{"formula": "HfO₂/Si(001)", "case": "O atom (bonded to 2 Hf at 1.97 Å with an angle of 148°; 1.0 Å from the defect's centre; 2.6 Å into the amorphous HfO2 from the interface) at an O vacancy (charge +2; 2.7 Å into the amorphous HfO2 from the interface) in a stack", "xc": "PBEsol ΔSCF on HSE06 geometries", "remark": "atoms' shifts narrowly missed their lab check; one small model of the interface; includes a wider rearrangement of the stack; atoms move off their sites", "core-level O 1s binding-energy shift (relative to the mean line inside the amorphous HfO2 without the defect) [eV]": -0.22, "initial-state part of the O 1s shift (relative to the mean line inside the amorphous HfO2 without the defect) [eV]": -0.02, "final-state (screening) part of the O 1s shift (relative to the mean line inside the amorphous HfO2 without the defect) [eV]": -0.20}
{"formula": "amorphous InGaZnO_x (In/Ga/Zn molar ratio 5/1/3)", "case": "O atom (of a hydroxyl; neighbours In at 2.21 Å (which has 6 O), In at 2.24 Å (5 O), In at 2.37 Å (6 O); H at 0.992 Å; 0.99 Å from the defect) at interstitial H (charge +1; as a hydroxyl; nearest metals Ga at 2.5 Å, In at 2.6 Å, In at 2.6 Å, In at 2.9 Å and In at 3.1 Å)", "xc": "r2SCAN ΔSCF", "remark": "a learned potential made the glass; without the cell's charged background, about 0.2 eV higher per unit of positive charge", "core-level O 1s binding-energy shift (relative to its element's mean in the defect-free film) [eV]": 1.40}
{"formula": "amorphous phase of InGaZnO₄ (270 K/ps quench)", "case": "O atom (neighbours Ga at 1.84 Å (which has 4 O), Zn at 1.99 Å (4 O), Zn at 2.04 Å (4 O); 1.84 Å from the defect) at an O vacancy with one H 4.0 Å away (charge +1; as H on metal; the missing O was bonded to 1 In and 2 Zn; the metals nearest to the vacant site are Zn at 1.8 Å, In at 2.2 Å, Zn at 2.3 Å, In at 2.8 Å and Ga at 3.1 Å)", "xc": "r2SCAN ΔSCF", "remark": "not checked against measurements; a learned potential made the glass; includes a lasting rearrangement of the glass; without the cell's charged background, about 0.2 eV higher per unit of positive charge", "core-level O 1s binding-energy shift (relative to its element's mean in the defect-free film) [eV]": 0.03}
{"formula": "Si₂N₂O/Si(001)", "case": "O atom (bonded to 2 Si at 1.59 to 1.66 Å with an angle of 167°; 2.6 Å from the defect's centre; 0.3 Å into the amorphous Si2N2O from the interface) at an O vacancy (charge 0; 0.1 Å into the Si from the interface) in a stack", "xc": "r2SCAN ΔSCF on HSE06 geometries", "remark": "atoms' shifts narrowly missed their lab check; one small model of the interface", "core-level O 1s binding-energy shift (relative to the mean line inside the amorphous Si2N2O without the defect) [eV]": 0.08}